Calculated properties

r2SCAN+U run on Mg₂MnVO₆ (space group P1, no. 1) finished: rigidity modulus = 85.3 GPa, Young's modulus E = 216 GPa, Poisson's coefficient ν = 0.26, ρ = 4.18 g/cm3, B = 149 GPa, elastic anisotropy index Aᵁ = 0.33
r2SCAN run on Sc₃GaN (space group Pm-3m, no. 221) finished: density of states at the Fermi energy = 0.44 per eV per atom
r2SCAN+U run on ZnCo₃O₇ (space group R-3, no. 148) finished: occupation n_3d per Zn atom = 9.9, centroid of the occupied Zn 3d PDOS (E_VBM = 0) = -4.51 eV, occupation n_3d per Co atom = 6.9, centroid of the occupied Co 3d PDOS (E_VBM = 0) = -3.29 eV, occupation n_2p per O atom = 4.9, centroid of the occupied O 2p PDOS (E_VBM = 0) = -3.00 eV
r2SCAN+rVV10 run on Ca₇As₃N₂ (space group Cmmm, no. 65) finished: mean atoms-in-molecules (AIM) charge on Ca = 1.38 e, mean atoms-in-molecules (AIM) charge on As = -1.91 e, mean atoms-in-molecules (AIM) charge on N = -1.97 e